Simulation summary

## a-InGaZnO4 obtained at a quenching rate of 270 K ps⁻¹, Ga atom (bonded to 5 O; to 4 O without the defect; 2.65 Å from the defect) at interstitial H (charge -1; as a hydroxyl; nearest metals Ga at 2.6 Å, Zn at 2.6 Å, Ga at 2.7 Å, Zn at 2.7 Å and In at 3.0 Å)
r²SCAN results
remark: such values missed their lab check; a learned potential made the glass; it may ionize in a larger cell; metals trap two of the electrons, and in HSE06 such forms are almost never as stable as charge +1; includes a lasting rearrangement of the glass; the sign means little, as η is near 1
⁷¹Ga C_Q: 9.6 MHz
asymmetry ηQ of the quadrupole coupling tensor: 0.92